First-principles data

| Crystal | Case | Functional | Remark | Result |
|---|---|---|---|---|
| low-density a-InGaZnO4 model with ρ = 5.24 g·cm⁻³ | O atom (bonded to 1 In, 1 Ga and 1 Zn at 1.85 to 2.07 Å), melt-quench model no. 2, without defects | r²SCAN | such values missed their lab check; a learned potential made the glass | ¹⁷O QCC (C_Q) 4.40 MHz; η (EFG) 0.53 |
| amorphous indium-gallium oxide (3:1 In:Ga) | O atom (bonded to 3 In and 1 Ga; 3.33 Å from the defect) at an O vacancy (charge +2; the missing O was bonded to 3 In and 1 Ga; nearest metals Ga at 1.9 Å, In at 2.3 Å, In at 2.5 Å, In at 2.5 Å and In at 3.4 Å) | LAK on r2SCAN geometries | such values missed their lab check; a learned potential made the glass; includes a lasting rearrangement of the glass | ¹⁷O QCC (C_Q) 2.22 MHz |
| amorphous In-Ga-Zn oxide (In:Ga:Zn = 4:2:3) | O atom (bonded to 1 In and 2 Ga; to 2 In and 1 Ga without the defect; 3.26 Å from the defect) at an O vacancy holding one H (charge +1; as H on metal; the missing O was bonded to 2 In and 1 Ga; nearest metals Ga at 1.6 Å, In at 2.1 Å, In at 2.9 Å, In at 3.1 Å and Ga at 3.2 Å) | r²SCAN | such values missed their lab check; a learned potential made the glass | ¹⁷O QCC (C_Q) 4.72 MHz; η (EFG) 0.13 |
| amorphous In-Ga-Zn-O (In:Ga:Zn = 2:2:1) | O atom (bonded to 2 In and 1 Ga at 1.83 to 2.21 Å), melt-quench model no. 2, without defects | HSE06 on r2SCAN geometries | such values missed their lab check; a learned potential made the glass | ¹⁷O QCC (C_Q) 5.55 MHz |
| amorphous gallium-zinc oxide (5:1 Ga:Zn) | O atom (bonded to 3 Ga; 4.00 Å from the defect) at an O vacancy (charge +2; the missing O was bonded to 3 Ga and 1 Zn; nearest metals Ga at 2.1 Å, Ga at 2.3 Å, Ga at 2.8 Å, Zn at 2.9 Å and Ga at 3.1 Å) | HSE06 on r2SCAN geometries | such values missed their lab check; a learned potential made the glass; includes a lasting rearrangement of the glass | ¹⁷O QCC (C_Q) 5.94 MHz |
| amorphous In-Ga-Zn-O (In:Ga:Zn = 3:1:2) | O atom (bonded to 2 In and 2 Zn at 2.05 to 2.18 Å), melt-quench model no. 4, without defects | r²SCAN | such values missed their lab check; a learned potential made the glass | ¹⁷O QCC (C_Q) -1.57 MHz; η (EFG) 0.39 |
| amorphous In-Ga-Zn-O (In:Ga:Zn = 1:2:1) | O atom (bonded to 2 Ga and 1 Zn; 3.28 Å from the defect) at an O vacancy (charge +2; the missing O was bonded to 2 Ga and 1 Zn; nearest metals Zn at 2.2 Å, Ga at 2.3 Å, Ga at 2.3 Å, Ga at 3.0 Å and Ga at 3.2 Å) | r²SCAN | such values missed their lab check; a learned potential made the glass | ¹⁷O QCC (C_Q) 5.00 MHz; η (EFG) 0.49 |
| amorphous In-Ga-Zn-O (In:Ga:Zn = 10:1:1) | O atom (bonded to 3 In; 3.08 Å from the defect) at an O vacancy (charge 0; the missing O was bonded to 3 In; nearest metals In at 1.8 Å, In at 1.8 Å, In at 3.0 Å, In at 3.2 Å and In at 3.5 Å) | LAK on r2SCAN geometries | such values missed their lab check; a learned potential made the glass | ¹⁷O QCC (C_Q) 4.59 MHz |
| amorphous In-Ga-Zn-O (In:Ga:Zn = 1:1:2) | O atom (bonded to 2 Ga and 2 Zn; 3.00 Å from the defect) at interstitial H (charge +1; as a hydroxyl; nearest metals In at 2.5 Å, Zn at 2.5 Å, Zn at 2.5 Å, Ga at 2.9 Å and In at 3.2 Å) | HSE06 on r2SCAN geometries | such values missed their lab check; a learned potential made the glass | ¹⁷O QCC (C_Q) -2.34 MHz |
| amorphous In-Ga-Zn-O (In:Ga:Zn = 2:1:1) | O atom (bonded to 2 In and 2 Zn; 3.97 Å from the defect) at an O vacancy (charge 0; the missing O was bonded to 1 Ga and 2 Zn; nearest metals Ga at 1.6 Å, Zn at 1.6 Å, Zn at 2.8 Å, Zn at 3.0 Å and Zn at 3.3 Å) | LAK on r2SCAN geometries | such values missed their lab check; a learned potential made the glass | ¹⁷O QCC (C_Q) 1.67 MHz |
| amorphous In-Ga-Zn-O (In:Ga:Zn = 2:3:1) | O atom (bonded to 2 In and 1 Ga; 3.89 Å from the defect) at interstitial H (charge -1; as H on metal; nearest metals Ga at 1.5 Å, Ga at 1.9 Å, Ga at 3.1 Å, Ga at 3.6 Å and In at 3.8 Å) | HSE06 on r2SCAN geometries | such values missed their lab check; a learned potential made the glass; usually not the lowest form at this charge; includes a lasting rearrangement of the glass | ¹⁷O QCC (C_Q) 4.24 MHz |
| amorphous gallium-zinc oxide (2:1 Ga:Zn) | O atom (bonded to 1 Ga and 2 Zn at 1.82 to 1.99 Å) (the lower in coupling of 2 such), melt-quench model no. 1, without defects | HSE06 on r2SCAN geometries | such values missed their lab check; a learned potential made the glass | ¹⁷O QCC (C_Q) -4.21 MHz |